DFT results

Task: estimate the PBEsol result for HfCu₃S₄ [P4̄3m, cubic] (remark: without LO-TO splitting).
Answer: highest optical phonon frequency at Γ 385 cm^-1

Q: What does PBEsol give for Ge₇SSe₅Te [R3m, rhombohedral]?
A: The lowest zone-center optical phonon frequency (negative if imaginary) is 33.81 cm^-1, the lattice thermal conductivity at 300 K, averaged over x, y and z is 1.723 W m⁻¹ K⁻¹, the lattice thermal conductivity perpendicular to the c axis at 300 K is 1.927 W m⁻¹ K⁻¹, the c-axis lattice thermal conductivity at 300 K is 1.315 W m⁻¹ K⁻¹ and the direction-averaged lattice contribution to the thermal conductivity at 300 K with every element isotopically pure is 1.739 W m⁻¹ K⁻¹.

Task: estimate the r2SCAN result for Co₃RhSi₈ [Pm3̄m, cubic].
Answer: density 5.339 g/cm³, avg. NN distance rNN 2.319 Å, lattice constant a 5.393 Å, mean Co–neighbor distance (8 nearest neighbors) 2.310 Å and mean Rh–neighbor distance (8 nearest neighbors) 2.414 Å

Task: estimate the HSE06 result for Ti₄Al₃ [I4/mmm, tetragonal].
Answer: DOS near EF (about ±0.2 eV) 0.824 states/eV per atom

Task: estimate the GLLB-SC result for Pb₂CdI₆ [P3̄1m, trigonal] (-2.25% biaxial strain in the (0001) plane).
Answer: theoretical E_gap 3.48 eV

Task: estimate the MS1 result for Mg₂AlNO₂ [Cmc2₁, orthorhombic].
Answer: volume per atom 11.5 A^3/atom

Q: What does RS-DDH give for Ba₆SnS₈ [Fm3̄m, cubic]?
A: The theoretical Eg (direct) is 2.498 eV.

Q: What does PBEsol give for TaGeSb [P4/nmm, tetragonal]?
A: The single-crystal elastic constant C33 is 291.3 GPa, the single-crystal elastic constant C44 is 89.80 GPa, the intraband plasma frequency ωp (isotropic average) is 2.532 eV, the intraband plasma frequency ωp (E ∥ ab) is 2.655 eV, the c-axis Drude plasma frequency is 2.266 eV and the ⟨ρλ⟩ (orientational average) is 31.69 10⁻¹⁶ Ω m².